{"compound": "AlGa3N4", "space_group": "P3m1, #156", "method": "DFT-PBEsol", "remark": "without LO-TO splitting", "highest zone-center phonon frequency [cm-1]": 757}
{"compound": "Ga2AlP3", "space_group": "I-4m2, #119", "system": "pressure: 8 GPa", "method": "DFT-PBE", "remark": "without LO-TO splitting", "highest zone-center phonon frequency [cm-1]": 476}
{"compound": "BiInBr6", "system": "freestanding sheet, biaxially strained in plane by +1.2%", "method": "DFT-PBEsol", "remark": "without LO-TO splitting", "highest zone-center phonon frequency [cm-1]": 200}
{"compound": "Na2HgO2", "space_group": "I4/mmm, #139", "system": "[100], [001] shear strain component = +2.4%", "method": "DFT (LDA)", "remark": "doubtful; without LO-TO splitting", "highest zone-center phonon frequency [cm-1]": 649}
{"compound": "Ge3Si5", "space_group": "Amm2, #38", "system": "(001) biaxial strain, ε∥ = +4.5%, ε⊥ = 0", "method": "CHGNet 0.3.0 (machine-learned potential)", "remark": "without LO-TO splitting", "highest zone-center phonon frequency [cm-1]": 315}
{"compound": "BaB6", "space_group": "Pm-3m, #221", "method": "DFT-PBEsol", "remark": "without LO-TO splitting", "highest zone-center phonon frequency [cm-1]": 1130}
{"compound": "Ga2BP3", "space_group": "Cc, #9", "method": "PET-OMAD-S (machine-learned potential)", "remark": "without LO-TO splitting", "highest zone-center phonon frequency [cm-1]": 670}
{"compound": "Mg4SiGe", "space_group": "R-3m, #166", "system": "biaxial ε∥ = -0.8%, (0001) plane", "method": "DFT-PBE", "remark": "without LO-TO splitting", "highest zone-center phonon frequency [cm-1]": 282}